Computed values

* tantalum-doped 2H-MoTe2 (P63/mmc) at a doping level of 4.1×10²⁰ atoms/cm³ (3.12% Mo-site substitution), non-SOC calculation, bulk layered phase, ordered array of charge-neutral dopants, undoped lattice constants from r2SCAN+rVV10: TASK on r2SCAN+rVV10 geometries (remark: the same calculation in HSE06 missed its lab check) rigid-band blue shift of the absorption edge of the undoped host at the same hole density 0.083 eV, optical m* (undoped host, RBA, same hole density p) 1.10 mₑ, unscreened plasma energy of the undoped host in the rigid-band approximation at the same hole concentration 0.712 eV
* Ga-site-doped GaN (P63mc, [Sn]/([Sn]+[Ga]) = 2.78%, N_Sn = 1.2×10²¹ cm⁻³), periodically repeated neutral dopants, lattice constants fixed at the undoped r2SCAN values, no SOC: HSE06 on r2SCAN geometries (remark: this method missed its lab check) increase in the optical gap ΔEg,opt (undoped host, rigid bands, equal electron density) 1.528 eV, Drude effective mass of the dopant-free host with as many conduction electrons, modelled with rigid bands 0.446 mₑ, unscreened free-carrier plasma energy from rigid filling of the undoped host's conduction bands to the same electron concentration 1.94 eV
* Ge:In (Fd-3m, [In] = 6.8×10²⁰ cm⁻³, 1.56% of Ge sites), neutral dopants in a periodic supercell, undoped r2SCAN lattice parameters, without SOC, CBM taken at L: HSE06 on r2SCAN geometries (remark: this method missed its lab check) shift of the absorption edge to higher energy 0.496 eV, optical effective mass of the valence-band holes 0.291 mₑ, ħω_p 1.80 eV
* Se-doped InAs (F-43m, 5.6×10²⁰ cm⁻³, 3.12% of As sites substituted), periodically repeated neutral impurity, at the pure host's r2SCAN+rVV10 lattice constants, SOC not included: HSE06 on r2SCAN geometries (remark: this method missed its lab check) increase in the optical gap ΔEg,opt (undoped host, rigid bands, equal electron density) 1.467 eV, Drude effective mass of the dopant-free host with as many conduction electrons, modelled with rigid bands 0.230 mₑ, unscreened free-carrier plasma energy from rigid filling of the undoped host's conduction bands to the same electron concentration 1.83 eV
* Ge (Fd-3m) with B on 1.85% of the Ge sites (8.1×10²⁰ cm⁻³), periodic array of neutral dopants, at the undoped r2SCAN lattice, no spin-orbit coupling, conduction band edge taken at L: HSE06 on r2SCAN geometries (remark: this method missed its lab check) increase in the absorption threshold energy on adding the same number of holes to the undoped host in jellium 0.656 eV, hole optical effective mass (undoped host, same hole concentration, jellium background) 0.293 mₑ, unscreened intraband plasma energy ħω_p of the undoped host cell charged with an equal number of holes in jellium 1.95 eV
* InP (F-43m) with Be on 1.56% of the In sites (3.1×10²⁰ cm⁻³), periodic array of neutral dopants, at the undoped r2SCAN+rVV10 lattice, no spin-orbit coupling: TASK on r2SCAN geometries (remark: the same calculation in HSE06 missed its lab check) rigid-band blue shift of the absorption edge of the undoped host at the same hole density 0.213 eV, optical m* (undoped host, RBA, same hole density p) 0.487 mₑ, unscreened plasma energy of the undoped host in the rigid-band approximation at the same hole concentration 0.932 eV
* InP (F-43m) with C on 1.56% of the P sites (3.1×10²⁰ cm⁻³), periodic array of neutral dopants, at the undoped r2SCAN+rVV10 lattice, no spin-orbit coupling: r2SCAN (remark: the same calculation in HSE06 missed its lab check) rigid-band blue shift of the absorption edge of the undoped host at the same hole density 0.214 eV, optical m* (undoped host, RBA, same hole density p) 0.496 mₑ, unscreened plasma energy of the undoped host in the rigid-band approximation at the same hole concentration 0.923 eV
* Ge:In (Fd-3m, [In] = 8.1×10²⁰ cm⁻³, 1.85% of Ge sites), neutral dopants in a periodic supercell, undoped r2SCAN lattice parameters, without SOC, CBM taken at L: TASK on r2SCAN geometries (remark: the same calculation in HSE06 missed its lab check) shift of the absorption edge to higher energy 0.608 eV, optical effective mass of the valence-band holes 0.276 mₑ, ħω_p 2.01 eV
* Si-doped β-Ga2O3 (C2/m, 2.5% of Ga sites substituted, 9.5×10²⁰ cm⁻³), neutral impurity under periodic boundary conditions, site surrounded by 4 O, cell held at the undoped r2SCAN lattice, without spin-orbit coupling: HSE06 on r2SCAN geometries (remark: this method missed its lab check) increase in the optical gap ΔEg,opt (undoped host, rigid bands, equal electron density) 1.058 eV, Drude effective mass of the dopant-free host with as many conduction electrons, modelled with rigid bands 0.413 mₑ, unscreened free-carrier plasma energy from rigid filling of the undoped host's conduction bands to the same electron concentration 1.78 eV
* Cd-doped GaAs (F-43m, 3.4×10²⁰ cm⁻³, 1.56% of Ga sites substituted), periodically repeated neutral dopants, lattice constants fixed at the undoped r2SCAN values, no SOC: LAK on r2SCAN geometries (remark: the same calculation in HSE06 missed its lab check) shift of the absorption edge to higher energy 0.216 eV, optical effective mass of the valence-band holes 0.440 mₑ, ħω_p 1.04 eV
* Ge:Ga (Fd-3m, [Ga] = 2.0×10²⁰ cm⁻³, 0.463% of Ge sites), neutral dopants in a periodic supercell, undoped r2SCAN lattice parameters, without SOC, CBM taken at L: TASK on r2SCAN geometries (remark: the same calculation in HSE06 missed its lab check) shift of the absorption edge to higher energy 0.317 eV, optical effective mass of the valence-band holes 0.239 mₑ, ħω_p 1.08 eV
* GaAs (F-43m) with S on 3.7% of the As sites (8.1×10²⁰ cm⁻³), periodic array of neutral dopants, at the undoped r2SCAN lattice, no spin-orbit coupling: r2SCAN (remark: the same calculation in HSE06 missed its lab check; the sampled k-points may miss some valleys) blue shift of the absorption edge of the undoped host at the same electron concentration in jellium 0.814 eV, conductivity effective mass of the undoped host with an equal electron concentration in jellium 0.204 mₑ, unscreened plasma energy ħω_p of the undoped host at the same electron density in jellium 2.35 eV
* hexagonal GaN (P63mc) in which Se substitutes for 1.39% of the N (dopant concentration 6.1×10²⁰ cm⁻³), periodically repeated neutral dopants, lattice constants fixed at the undoped r2SCAN values, no SOC: TASK on r2SCAN geometries (remark: the same calculation in HSE06 missed its lab check) increase in the optical gap ΔEg,opt (undoped host, rigid bands, equal electron density) 1.070 eV, Drude effective mass of the dopant-free host with as many conduction electrons, modelled with rigid bands 0.363 mₑ, unscreened free-carrier plasma energy from rigid filling of the undoped host's conduction bands to the same electron concentration 1.52 eV
* InP (F-43m) with S on 3.7% of the P sites (7.3×10²⁰ cm⁻³), periodic array of neutral dopants, at the undoped r2SCAN+rVV10 lattice, no spin-orbit coupling: r2SCAN (remark: the same calculation in HSE06 missed its lab check; the sampled k-points may miss some valleys) blue shift of the absorption edge of the undoped host at the same electron concentration in jellium 1.021 eV, conductivity effective mass of the undoped host with an equal electron concentration in jellium 0.276 mₑ, unscreened plasma energy ħω_p of the undoped host at the same electron density in jellium 1.91 eV
* Se-doped GaAs (F-43m, 8.1×10²⁰ cm⁻³, 3.7% of As sites substituted), periodically repeated neutral dopants, lattice constants fixed at the undoped r2SCAN values, no SOC: LAK on r2SCAN geometries (remark: the same calculation in HSE06 missed its lab check; the sampled k-points may miss some valleys) blue shift of the absorption edge of the undoped host at the same electron concentration in jellium 0.651 eV, conductivity effective mass of the undoped host with an equal electron concentration in jellium 0.217 mₑ, unscreened plasma energy ħω_p of the undoped host at the same electron density in jellium 2.27 eV
* Se-substituted InP (F-43m, P-site dopant fraction 6.25%, dopant concentration 1.2×10²¹ cm⁻³), periodically repeated neutral impurity, at the pure host's r2SCAN+rVV10 lattice constants, SOC not included: HSE06 on r2SCAN geometries (remark: this method missed its lab check) increase in the optical gap ΔEg,opt (undoped host, rigid bands, equal electron density) 1.220 eV, Drude effective mass of the dopant-free host with as many conduction electrons, modelled with rigid bands 0.293 mₑ, unscreened free-carrier plasma energy from rigid filling of the undoped host's conduction bands to the same electron concentration 2.40 eV
* Si-doped GaAs (F-43m, 6.9×10²⁰ cm⁻³, 3.12% of As sites substituted), periodically repeated neutral dopants, lattice constants fixed at the undoped r2SCAN values, no SOC: TASK on r2SCAN geometries (remark: the same calculation in HSE06 missed its lab check) shift of the absorption edge to higher energy 0.383 eV, optical effective mass of the valence-band holes 0.397 mₑ, ħω_p 1.54 eV
* InP (F-43m) with Be on 6.25% of the In sites (1.2×10²¹ cm⁻³), periodic array of neutral dopants, at the undoped r2SCAN+rVV10 lattice, no spin-orbit coupling: TASK on r2SCAN geometries (remark: the same calculation in HSE06 missed its lab check) shift of the absorption edge to higher energy 0.494 eV, optical effective mass of the valence-band holes 0.540 mₑ, ħω_p 1.77 eV
* InGaZnO4 (R3m) with Ge on 11.1% of the Zn sites (1.4×10²¹ cm⁻³), crystal with Ga and Zn in separate layers, periodic array of neutral dopants, at the undoped r2SCAN lattice, no spin-orbit coupling: r2SCAN (remark: the same calculation in HSE06 missed its lab check) increase in the optical gap ΔEg,opt (undoped host, rigid bands, equal electron density) 1.882 eV, Drude effective mass of the dopant-free host with as many conduction electrons, modelled with rigid bands 0.639 mₑ, unscreened free-carrier plasma energy from rigid filling of the undoped host's conduction bands to the same electron concentration 2.42 eV
* Ge:Al (Fd-3m, [Al] = 6.8×10²⁰ cm⁻³, 1.56% of Ge sites), neutral dopants in a periodic supercell, undoped r2SCAN lattice parameters, without SOC, CBM taken at L: HSE06 on r2SCAN geometries (remark: this method missed its lab check) rigid-band blue shift of the absorption edge of the undoped host at the same hole density 0.598 eV, optical m* (undoped host, RBA, same hole density p) 0.291 mₑ, unscreened plasma energy of the undoped host in the rigid-band approximation at the same hole concentration 1.80 eV
* Mg-doped GaAs (F-43m, 8.1×10²⁰ cm⁻³, 3.7% of Ga sites substituted), periodically repeated neutral dopants, lattice constants fixed at the undoped r2SCAN values, no SOC: r2SCAN (remark: the same calculation in HSE06 missed its lab check) rigid-band blue shift of the absorption edge of the undoped host at the same hole density 0.471 eV, optical m* (undoped host, RBA, same hole density p) 0.413 mₑ, unscreened plasma energy of the undoped host in the rigid-band approximation at the same hole concentration 1.65 eV
* Se-doped InP (F-43m, 3.1×10²⁰ cm⁻³, 1.56% of P sites substituted), periodically repeated neutral impurity, at the pure host's r2SCAN+rVV10 lattice constants, SOC not included: TASK on r2SCAN geometries (remark: the same calculation in HSE06 missed its lab check; the sampled k-points may miss some valleys) blue shift of the absorption edge of the undoped host at the same electron concentration in jellium 0.703 eV, conductivity effective mass of the undoped host with an equal electron concentration in jellium 0.266 mₑ, unscreened plasma energy ħω_p of the undoped host at the same electron density in jellium 1.26 eV
* β-Ga2O3 (C2/m) with Sn on 1.67% of the Ga sites (6.3×10²⁰ cm⁻³), periodic array of neutral dopants, site beside 6 O, at the undoped r2SCAN lattice, site symmetry m, no spin-orbit coupling: r2SCAN (remark: the same calculation in HSE06 missed its lab check) increase in the optical gap ΔEg,opt (undoped host, rigid bands, equal electron density) 0.845 eV, Drude effective mass of the dopant-free host with as many conduction electrons, modelled with rigid bands 0.390 mₑ, unscreened free-carrier plasma energy from rigid filling of the undoped host's conduction bands to the same electron concentration 1.50 eV
* Ge:Ga (Fd-3m, [Ga] = 8.1×10²⁰ cm⁻³, 1.85% of Ge sites), neutral dopants in a periodic supercell, undoped r2SCAN lattice parameters, without SOC, CBM taken at L: r2SCAN (remark: the same calculation in HSE06 missed its lab check) increase in the absorption threshold energy on adding the same number of holes to the undoped host in jellium 0.685 eV, hole optical effective mass (undoped host, same hole concentration, jellium background) 0.294 mₑ, unscreened intraband plasma energy ħω_p of the undoped host cell charged with an equal number of holes in jellium 1.95 eV